DFT results

* anatase-type ZrO2 (space group I41/amd, No. 141), (001) surface plane, d_slab = 13.5 Å: PBE surface energy γ 1.11 J/m2; vs observed: ZrO2 (monoclinic, P21/c): mean surface energy = 1.9 J/m² (surface enthalpy, derived from experimental data)
* chalcopyrite MgSiAs2, (110) surface plane, d_slab = 12.6 Å: PBE+D3 (remark: doubtful: it includes the strain energy of another functional's geometry) surface energy γ 0.82 J/m2
* LuYPCl (space group R3m, No. 160), (11-20) surface plane, d_slab = 7.8 Å: PBEsol surface energy γ 1.15 J/m2
* Pb2SSe (space group P4/mmm, No. 123), (110) surface plane, d_slab = 6.0 Å: LDA (remark: doubtful: it includes the strain energy of another functional's geometry) surface energy γ 0.32 J/m2
* FeCu (space group P4/mmm, No. 123), (110) surface plane, d_slab = 3.5 Å: LDA (VWN) (remark: doubtful: it includes the strain energy of another functional's geometry) surface energy γ 2.39 J/m2
* Na2HF (space group P4/mmm, No. 123), (110) surface plane, d_slab = 9.4 Å: PBE (remark: doubtful: it includes the strain energy of another functional's geometry) surface energy γ 0.20 J/m2
* WSiC2 (space group P3m1, No. 156), (11-20) surface plane, d_slab = 9.3 Å: PBE (remark: doubtful: it includes the strain energy of another functional's geometry) surface energy γ 2.03 J/m2
* PbGe (space group F-43m), (110) surface, 6.8 Å film: CHGNet 0.3.0 (machine-learned potential) surface energy γ 0.26 J/m2